Simulation summary

HgCuAgSiSe4 (space group I-4, #82)
functional: BEEF-vdW
ΔH_f: -0.23 eV per atom

WTi3 (space group Amm2, #38)
functional: SCAN
remark: doubtful: it includes the strain energy of another functional's geometry
ΔH_f: 0.05 eV per atom

CdPb2Se2Te (space group P-3m1, #164)
functional: r²SCAN
ΔH_f: -0.58 eV per atom

TlLiC (space group F-43m, #216)
functional: PET-OMat-S (machine-learned potential)
ΔH_f: 0.77 eV per atom

In3BAs3Sb (space group Pmm2)
functional: GGA-PBEsol
ΔH_f: 0.08 eV per atom

scheelite-type SrMoO4 (space group I41/a)
functional: GGA-PBEsol
ΔH_f: -2.64 eV per atom
experimental value: formation enthalpy -370.3 kcal/mol (298 K)

W2MoSiC4 (space group P3m1)
functional: HSE
ΔH_f: 0.46 eV per atom

PbGe3Si8 (space group P3m1, #156)
functional: rev-vdW-DF2
remark: doubtful: it includes the strain energy of another functional's geometry
ΔH_f: 0.13 eV per atom

Al2Ga2InN5 (space group R3m, #160)
functional: r²SCAN
ΔH_f: -0.84 eV per atom

Hg2CdSeTe2 (space group I-4m2, #119)
functional: LAK
remark: doubtful: it includes the strain energy of another functional's geometry
ΔH_f: -0.21 eV per atom

Sn3Se4Te2 (space group C2/m)
functional: rVV10
ΔH_f: -0.23 eV per atom

Zn3Mg3SSe2Te3 (space group Pm, #6)
functional: r2SCAN-L
remark: doubtful: it includes the strain energy of another functional's geometry
ΔH_f: -0.92 eV per atom

Mo2PtNbS8 (space group P-6m2, #187)
functional: rVV10
ΔH_f: -0.72 eV per atom

PtNiGe (space group F-43m, #216)
functional: DFT-LDA
ΔH_f: -0.29 eV per atom

NiBa2Si3 (space group Pmm2, #25)
functional: WC
ΔH_f: -0.52 eV per atom

MoVSi4C6 (space group P3m1, #156)
functional: PET-OMat-S (machine-learned potential)
ΔH_f: 0.03 eV per atom